First-principles data

| crystal | symmetry | case | method | remark | result |
|---|---|---|---|---|---|
| bare Pt(111) | - | O atom (in C5MoO5; bonded to C; O-C 1.13 Å) of reacted Mo(CO)6 (split into C5MoO5 (on Pt) and CO (on Pt)), coverage 0.94 per nm² | r²SCAN on r²SCAN+rVV10 geometries | other products may be lower; a charge-transfer final state, so the main line may lie higher | Bader charge of O with the core hole (hole charge included) -0.69 e; ΔN_Bader of the adsorbate (core-hole state minus ground state, overestimates charge transfer) 0.95 |
| Cl/Si(100)-(2×1) (1 ML, one Cl per dimer atom) | - | O atom (in C13H17HfO; bonded to C and Hf) of reacted Hf(MeCp)2Me(OMe) (split into C13H17ClHfO (with Cl from the slab, with no bond to the surface) and CH3 (on Si)), surface concentration Γ = 0.42 nm⁻² | r²SCAN on r²SCAN+rVV10 geometries | other products may be lower | O Bader charge (ground state) -1.19 e; Bader charge of O with the core hole (hole charge included) -0.70 e; ΔN_Bader of the adsorbate (core-hole state minus ground state, overestimates charge transfer) 0.11 |
| ZrO2 | P21/c | baddeleyite polymorph, lattice parameters ordered a < b < c, monoclinic angle 99° | r²SCAN | - | Bader charge of O on the site beside 4 Zr and 2 O -1.36 e; Bader charge of O on the site beside 3 Zr -1.31 e; Bader charge of Zr on the site beside 7 O 2.68 e |
| α-cristobalite SiO2(101) with 4.9 single silanols per nm² | - | O atom (in C6H16HfN2O; bonded to Hf; accepting 2 H bonds from O) of the adsorbed product of the step O-Hf(NEtMe)3* + O → O-HfO(NEtMe)2* + NEtMe (earlier: Hf(NEtMe)4 binds at O-H and loses NEtMe as HNEtMe), coverage 0.61 per nm² | r²SCAN on r²SCAN+rVV10 geometries | the product may have lower forms | O Bader charge (ground state) -1.22 e; Bader charge of O with the core hole (hole charge included) -0.72 e; ΔN_Bader of the adsorbate (core-hole state minus ground state, overestimates charge transfer) 0.23 |